DFT results

Pt4In5Ga3 (P-43m)
functional: MACE-MPA-0 (machine-learned potential)
lowest optical phonon at the zone centre (negative if imaginary): 49.96 cm⁻¹